Calculations on the reactant complex of the gas-phase reaction Ru(tmm)(CO)2 + SiH(OSiH3)3 → RuH(Si(OSiH3)3)(tmm)(CO)2 (singlet; second reactant: a molecular model of a hydride; surface modeled: silica; tmm: trimethylenemethane) with ωB97X-D3(BJ) yield a length of the H–Si bond that is cleaved in the reaction of 1.47 Å, a bond order (Mayer) of the H–Si bond broken on going from reactants to products of 0.98, a separation of the ruthenium and hydrogen atoms between which the reaction forms a bond of 4.65 Å, a Ru–H Mayer BO (bond made in the reaction) of 0.00, a separation of the ruthenium and silicon atoms between which the reaction forms a bond of 4.49 Å and a Ru–Si Mayer BO (bond made in the reaction) of 0.00.
Calculations on the gas-phase silylation SiHCl3 + SiHCl3 → Si2Cl6 + H2 with ωB97X-D3(BJ) yield a H-Si distance (reacting bond in the reactant) of 1.47 Å, a H-Si Mayer bond order (reacting bond in the reactant) of 0.94 and a Hirshfeld charge on the Si in the reactant of 0.35 e.
Calculations on the addition MoO2Cl2(g) + SiH4(g) → Mo(SiH3O)(OH)Cl2(g) with ωB97X-D3(BJ) yield a H–Si distance in the product (broken bond) of 4.83 Å, a H–Si Mayer bond order in the product (broken bond) of 0.00, a product H-O bond length (bond formed by the reaction) of 0.97 Å, a Mayer bond order between the newly bonded H and O atoms in the product of 0.93, a product Si-O bond length (bond formed by the reaction) of 1.67 Å and a Mayer bond order between the newly bonded Si and O atoms in the product of 0.99.
Calculations on the addition OsO4(g) + SiH4(g) → OsO2(SiH3O)(OH)(g) with ωB97X-D3(BJ) yield a H–Si distance in the product (broken bond) of 3.69 Å, a H–Si Mayer bond order in the product (broken bond) of 0.00, a product H-O bond length (bond formed by the reaction) of 0.98 Å, a Mayer bond order between the newly bonded H and O atoms in the product of 0.94, a product Si-O bond length (bond formed by the reaction) of 1.67 Å and a Mayer bond order between the newly bonded Si and O atoms in the product of 1.04.